Computed values

crystal; case; method; Hirshfeld charge per CH2 group [e]; Hirshfeld atomic charge of each O [e]
gaseous dioxane; name: 1,4-dioxane; ωB97X-D3(BJ); 0.09; -0.19